First-principles data

With rMGGAC, we obtain for TaTe4Cl (C2/c) a reciprocal of the direction-averaged inverse hole effective mass of 0.640 mₑ.

With r2SCAN+SOC, we obtain for an Ag-for-Pd substitution (Ag_Pd) in Cu3Pd2Ba (P6/mmm) (1-in-12 replacement) an electronic density of states near the Fermi level (within about 0.4 eV) of 0.282 states/eV per atom.

With HSE, we obtain for a Ni-for-Mn substitution (Ni_Mn) in Al4Mn3YO12 (Im-3) (1-in-6 replacement) (remark: not the ground state; doubtful) a calculated largest gap near EF of 2.763 eV.

With v2-sregTM, we obtain for the (0001) surface of Ag3Sn (P63/mmc) (9.5 Å film) a work function of 4.39 eV.

With r2SCAN+rVV10, we obtain for the (110) surface of Mn4Co3Ni (P4/mmm) (6.0 Å film) an electronic density of states near the Fermi level (within about 0.2 eV) of 0.484 states/eV per atom, a spin polarization near EF of -9.26 % and a maximum local spin moment of 3.848 μ_B.

With HSE, we obtain for a SrSb2(110) slab (P2_1/m) (thickness t = 12.7 Å) (remark: doubtful: it includes the strain energy of another functional's geometry) a γ_surf of 0.55 J/m².

Calculations on a neutral Pd-site vacancy (V_Pd) in PdPt3Zr2Si4 (P-4m2) (supercell size: 40 atoms, reference: pure elements) with GGA-PBEsol yield a defect formation enthalpy ΔHf of 1.36 eV.

With DFT-LDA, we obtain for AlRu4Hf3 (Pmmm) an electronic density of states near the Fermi level (within about 0.4 eV) of 0.350 states/eV per atom.

With r2SCAN+D3(BJ), we obtain for a neutral Se-on-S antisite (site 1 of 3) in TaW3S3Se5 (Pm) (24-atom cell) a mean outward displacement of first-shell atoms from the defect site of 0.049 Å and a maximum host-atom displacement of 0.055 Å.

With HISS, we obtain for a ZrBaO3(11-20) slab (R-3c) (thickness t = 8.9 Å) a conduction band minimum below the vacuum level of 1.70 eV.

Calculations on BaAgBiS3 (P21/m) with HLE17 yield a CBM effective mass of 0.48 mₑ.

With HISS+SOC, we obtain for a sheet of Pt2HfS6 (R-3) (3L) a calculated minimum direct band gap of 2.808 eV and a reciprocal of the direction-averaged inverse hole effective mass of 0.731 mₑ.

With HSE, we obtain for a Bi2RhY(100) slab (P4/nmm) (thickness t = 4.5 Å) (remark: doubtful) a calculated VBM–CBM gap of 0.26 eV.

Calculations on a neutral Pd vacancy in Pd2S3 (Pmmn) (30-atom cell, Pd-rich) with rVV10 yield a defect formation enthalpy ΔHf of 1.53 eV.

Calculations on a La-for-Ba substitution (La_Ba) in Ga2Pt2Ba (I4/mmm) (1-in-5 replacement) with r2SCAN+SOC (remark: doubtful: it includes the strain energy of another functional's geometry) yield a substitutional energy of -0.86 eV.

Calculations on neutral antisite Ca on the Mg sublattice (Ca_Mg) in CuMg2Ca2P3 (P6_3/mmc) (supercell size: 48 atoms, reference: pure elements) with r²SCAN yield a defect formation enthalpy ΔHf of 0.25 eV.

With HSE12s+SOC, we obtain for a sheet of TiTe2 (P6_3mc) (2L) an electronic density of states near the Fermi level (within about 0.2 eV) of 0.307 states/eV per atom.

Calculations on the (100) surface of Ir4CuGa3 (I4/mmm) (8.5 Å film) with HISS yield an electronic density of states near the Fermi level (within about 0.2 eV) of 0.305 states/eV per atom.

With r²SCAN, we obtain for a Pb-for-Sn substitution (Pb_Sn) (site 2 of 3) in Sn4Ir3RhCa2 (C222) (1-in-12 replacement) an electronic density of states near the Fermi level (within about 0.4 eV) of 0.474 states/eV per atom.

With r²SCAN, we obtain for LaAgMo2O8 (I-4) a cell volume per atom of 13.9 A^3/atom.

Calculations on TaNb3Ru5Co (Cm) with GAM yield an electronic density of states near the Fermi level (within about 0.4 eV) of 0.674 states/eV per atom.

Calculations on a neutral Nb vacancy (site 2 of 2) in TaNb2MoCo12 (I4mm) (32-atom cell, from the pure elements) with MACE-MPA-0 (machine-learned potential) yield a defect formation enthalpy ΔHf of 3.32 eV.

With HSE, we obtain for an Al3Ga2As2Sb3(11-20) slab (R3m) (thickness t = 6.3 Å) a conduction band minimum below the vacuum level of 4.67 eV.

Calculations on a neutral N vacancy (site 2 of 4) in Ti3Nb2CN4 (I4mm) (50-atom cell) with HSE yield an electronic density of states near the Fermi level (within about 0.4 eV) of 0.305 states/eV per atom.

With r²SCAN, we obtain for an As-for-Te substitution (As_Te) (3-fold site) in AgTe3I (Pmna) (1-in-24 replacement) a lattice parameter along the a axis of 16.50 Å, a unit-cell parameter b of 4.881 Å, a lattice parameter c of 8.903 Å, a ⟨d⟩ from the doped site to its 3 NNs of 2.589 Å and a change in cell volume per atom of -1.292 %.

Calculations on a Co2YLa(010) slab (Amm2) (thickness t = 10.0 Å) with optB86b-vdW yield an electronic density of states near the Fermi level (within about 0.2 eV) of 1.084 states/eV per atom.

Calculations on Mo5Ta2 (I4/mmm) with PET-MAD-S 1.6 (machine-learned potential) yield an elastic stiffness coefficient c44 of 89.07 GPa, a Poisson's ratio νH in the Hill approximation of 0.273, a speed of sound (longitudinal, polycrystalline) of 4.998 km/s, a speed of sound (shear waves, polycrystal) of 2.793 km/s and a ΘD (elastic) of 365.0 K.

With HSE, we obtain for Ta2ZnO6 (C2) a calculated VBM–CBM gap of 5.44 eV. When Ta2ZnO6 (Pbcn) is measured, the band gap is 4.36 eV.

With GGA-PBEsol, we obtain for Ir2LaSrGe4 (Amm2) a bulk modulus B of 103 GPa.

Calculations on InMgBa4 (P4/mmm) with OFR2 (remark: doubtful) yield an electronic density of states near the Fermi level (within about 0.2 eV) of 0.832 states/eV per atom.

Calculations on a CrN(100) slab (I4/m) (thickness t = 11.2 Å) with SOGGA yield a work function of 4.41 eV.

With HSE, we obtain for a Cu-for-Pd substitution (Cu_Pd) in BiPdDy (F-43m) (1-in-8 replacement) (remark: doubtful: it includes the strain energy of another functional's geometry) a substitutional energy of -14.66 eV.